First-principles data

According to HSE06 (relaxed in HSE06), one added water molecule (whole or as two hydroxyls) in amorphous InGaZnO4 of low density (4.75 g/cm³) (at a site beside a void where it rests at charge 0 as two hydroxyls, with O bonded to Zn at 2.00 Å, In at 2.30 Å, In at 2.51 Å, and O bonded to Zn at 2.01 Å, In at 2.19 Å) (remark: a learned potential made the glass; not checked against measurements, and a related check on crystals missed; one site in one model) has an energy of two hydroxyls relative to the intact molecule of -0.17 eV.